PBEsol+SOC predicts that Ca2Fe3CoSi4 [C222] (remark: doubtful: it includes the strain energy of another functional's geometry) has a mixing energy relative to CaFe₂Si₂ and CaCo₂Si₂ in the I4/mmm structure of 0.598 meV/atom.